Calculated properties

r²SCAN+rVV10 predicts that the reaction O-H* + Hf(NO3)4 → O-Hf(NO3)3* + HNO3 at a full inhibitor layer of (dimethylamino)trimethylsilane (bound by SiMe3(NMe2) + H* → SiC3H9* + C2H7N; 2.8 per nm²) on amorphous SiO2 with 4.1 OH per nm² (1.45 nm² cell) (remark: not checked against measurements; one patch of a glass that a learned potential made; the slab has a lower form) has a transition-state energy relative to the separated reactants of 1.40 eV, an activation energy E_a referenced to the adsorbed state of 2.13 eV, an E_TS(inhibited) − E_TS(uninhibited), each at its best site of 1.90 eV, an E(adsorbed products) − E(separated reactants) of 1.23 eV and a net reaction energy with reactants and products at infinite separation of 1.36 eV.